DFT results

- GaN (gallium mononitride), Si_N center, net spin 2 μB at charge +1 and 1 μB at charge 0: HSE (remark: one charge is never the lowest (negative U); the same atoms are lower as another defect; such values missed their lab check) E_rel (q = +1, from the q = 0 geometry) 0.51 eV, S (q = +1, from the q = 0 geometry) 12, effective mode energy in charge state +1, one-dimensional +1/0 configuration coordinate 35 meV, E_rel (q = 0, from the q = +1 geometry) 0.55 eV, S (q = 0, from the q = +1 geometry) 12, effective mode energy in charge state 0, one-dimensional +1/0 configuration coordinate 38 meV
- SiH₂I₂ adsorbed on OH-terminated amorphous InGaZnO₄ (6.9 OH nm⁻²), coverage 0.86 per nm², intact: r2SCAN+rVV10 (remark: one small patch, and a learned potential made the glass; the surface is metastable, as it has a lower form; at best metastable, as a reacted form is lower in r2SCAN+rVV10) surface distortion energy 0.31 eV, distortion energy of the adsorbate, E_dist,ads 0.98 eV, adsorbate-surface interaction energy E_int at the adsorbed geometry -2.20 eV, nonlocal correlation contribution to the adsorption energy (dispersion) -0.35 eV, zero-point vibrational energy difference upon adsorption 0.03 eV, highest harmonic vibrational frequency of the adsorbate 2275 cm^-1
- bare W(110), MoCl5 adsorbed on a full inhibitor layer of isopropanol (bound by iPrOH → C3H7O* + ½ H2; 4.0 per nm²), 1.48 nm² cell, gas at 10 Pa: transition-state theory on optB88-vdW//r2SCAN+rVV10 (remark: not checked against measurements; the inhibitors move aside, over an unknown barrier; with estimated vibrations) log10 of the equilibrium site occupancy (fraction of sites) by the intact molecule at 400 °C, neglecting reactions 0.0
- first transition state in the aqueous cleavage of the Si-O bond of Si(OH)3-OCH3 (a cluster model of deposited SiO2) by acid hydrolysis with H3O⁺, 3 further explicit waters, etchant at 1 mol/L, associative path; at this point: Si-O forms and H transfer: ωB97M-V/SMD//B3LYP-D4 Si-O Wiberg bond order (bond to the leaving group) 0.53, net atomic charge of the silicon centre from intrinsic atomic orbitals 1.89 e, IAO partial charge of the leaving oxygen atom -0.65 e, Wiberg index of the developing Si···O bond 0.30
- elementary step Mo(C₂H₅)F₂* + * → Mo(C₂H₅)F* + F* on Mo(110): rev-vdW-DF2 (remark: the saddle has no imaginary mode on a rigid slab) Mo-F bond length in the transition state (breaking bond) 2.58 Å, q_ads(TS), net Bader charge -0.89 e, zero-point energy correction to the forward activation energy -0.03 eV
- gaseous HfH3Cl⁺, doublet, rearranged, cation of: chlorotrihydridohafnium: ωB97X-D3(BJ) net Hirshfeld charge on the Hf atom 0.96 e, algebraically smallest Hirshfeld charge of an individual hydrogen atom -0.11 e, highest Hirshfeld charge on any H atom 0.10 e, net Hirshfeld charge on the Cl atom -0.04 e, Hirshfeld ρ_s(Hf) 0.94, lowest Hirshfeld spin population (N_α − N_β) on one H atom 0.01
- alpha-aluminium oxide, Mgᵢ center, in the growth that favours it most, with chemical potentials relative to the elements of -0.73 eV for Mg: r2SCAN with HSE06 band edges (remark: a lower state may be missing; not checked against measurements) energy of formation for net charge +2 with the electron chemical potential at the VBM -5.13 eV, formation energy with the Fermi level at midgap 2.98 eV
- the Σ83 (119)[1-10] symmetric tilt grain boundary in fcc Au: GGA-PBEsol (remark: the same calculation in r2SCAN missed its lab check; a lower structure may exist; may depend on the cell's size) grain-boundary energy, γ_GB 0.396 J m⁻²
- non-crystalline SiO₂ carrying 4.1 Si-CH₃ terminations per nm² of surface, surface Si atom (bonded to 3 O, and to F of the adsorbate; 1.5 Å below the adsorbate-free surface's top heavy atom) beside reacted atomic F (bonded to the surface, from which CH3 came loose), coverage 0.69 per nm²: PBEsol ΔSCF on r2SCAN+rVV10 geometries (remark: its lab check passed, but had no case like this; one small patch, and a learned potential made the glass; other products may be lower) Si 2p3/2 core-electron binding energy (CEBE) from the adsorbate-free substrate's vacuum level on a scale anchored to one measured line 108.25 eV, Si 2p3/2 relative binding energy (substrate line set to zero) 0.42 eV
- hydrogen-passivated Si(100)-2×1 surface with a single H on every dimer atom, C atom (in C4H12NSi; bonded to 2 H, N and C; one of 2 alike) of the adsorbed product of the step Si-H* + SiH2(NEt2)2 → Si-SiH2(NEt2)* + HNEt2, coverage 0.85 per nm²: PBEsol ΔSCF on r2SCAN+rVV10 geometries (remark: its lab check passed, but had no case like this; the product may have lower forms) C 1s core-electron binding energy (CEBE) from the adsorbate-free substrate's vacuum level on a scale anchored to one measured line 290.52 eV
- bare Ru(0001), C atom (bonded to 3 C and Ru; one of 2 alike) of intact adsorbed Ru(EtCp)2, coverage 0.99 per nm²: r2SCAN ΔSCF on r2SCAN+rVV10 geometries (remark: its lab check passed, but had no case like this; at best metastable, as a reacted form is lower; the hole is probably overscreened in this small cell; a charge-transfer final state, so the main line may lie higher) C 1s core-level binding energy relative to E_F (calibrated against one experimental peak) 285.36 eV
- reaction InF₂(OH)(g) + e⁻ → InF₂(g) + OH⁻(g): PBE0-D3(BJ)//ωB97X-D3(BJ) (remark: not checked against measurements) minimum energy thermochemically required for the reaction at 0 K 1.66 eV
- second intermediate in the aqueous cleavage of the Si-O bond of Si(OH)F2-OH by H3PO4, 3 further explicit waters, etchant at 1 mol/L, associative path; at this point: adduct: B3LYP-D4/C-PCM distance between the central Si and the leaving O 1.641 Å
- clean In₂O₃(111), bixbyite (D5_3) structure, reaction InCl3(PMe3)2* + 3 H* (on O) → In vacancy holding 3 H + InCl3(PMe3)2(g) at a top In atom (originally bonded to 5 O), 1.78 nm² cell: r2SCAN+rVV10 (remark: not checked against measurements; a state may be metastable) E_des(etch product) 2.73 eV
- elementary step Al(CH₃)₂Cl₂* → Al(CH₃)Cl₂* + CH₃* on NiAl(110) with mixed Al/Ni termination: r2SCAN+rVV10//rev-vdW-DF2 (remark: this method puts whole depositions too far uphill) reaction energy with each species adsorbed separately -0.54 eV
- (La, Nb) co-doped monoclinic HfO₂ (P21/c) with 3.12% La and 3.12% Nb on the cation sites, stress-free, one quasi-random Hf30LaNbO64 cell: r2SCAN+rVV10 effective coordination number of O 3.4, average bond length l_av of O 2.128 Å